Calculations on CuCrSbO₆ [P4₂nm, no. 102] with r2SCAN+U yield a theoretical direct gap Eg^dir of 0.34 eV and a theoretical band gap in the presence of spin-orbit coupling of 0.27 eV.

With HSE06, we obtain for Ba2PrSbO6 [R-3] (remark: 4f levels left out) a theoretical direct gap Eg^dir of 5.81 eV.

With HSE06, we obtain for BaCrTeO₆ [C2, no. 5] a theoretical direct gap Eg^dir of 2.89 eV.

Calculations on Sr3GeO [Pnma] with HSE06 yield a theoretical direct gap Eg^dir of 0.73 eV.

With HSE06, we obtain for BeCN₂ [I4̄m2, no. 119] a theoretical direct gap Eg^dir of 5.53 eV.

With HSE06, we obtain for SrLa₂Se₄ [I4̄2d, no. 122] a theoretical direct gap Eg^dir of 2.65 eV, a theoretical band gap in the presence of spin-orbit coupling of 2.48 eV, a mass density of 5.94 g/cm³ and an energy above the convex hull of competing phases of -5 meV/atom.

With HSE06, we obtain for ordered CdSe₀.₂S₀.₈ [R3m, no. 160] a theoretical direct gap Eg^dir of 1.71 eV and a theoretical band gap in the presence of spin-orbit coupling of 1.59 eV.

With HSE06, we obtain for Cs₂RuO₄ [Pnma, no. 62] a theoretical direct gap Eg^dir of 2.70 eV.